[PBEsol ΔSCF on HSE06+D3(BJ) geometries] a-Al2O3/ML-MoS2, Mo atom (bonded to 5 S at 2.36 to 2.38 Å; 2.3 Å from the defect's centre; 3.0 Å into the monolayer MoS2 from the other interface) at an S vacancy (charge -1; spin moment 1 μB; 1.6 Å into the monolayer MoS2 from the interface) in a stack (remark: atoms' shifts narrowly missed their lab check; one small model of the interface): initial-state part of the Mo 3d shift (relative to the mean line inside the monolayer MoS2 without the defect) = -0.57 eV
[r²SCAN ΔSCF] cubic indium(III) oxide, Ga(In)–Mo(In) center, charge +3, on the In site with 6 O at 2.13 to 2.23 Å, atom: Mo with 6 O at 1.81 to 2.17 Å, part of the defect (remark: such values missed their lab check, which had only other elements): initial-state part of the Mo 3d shift (relative to Mo on In's site at charge +3) = -0.13 eV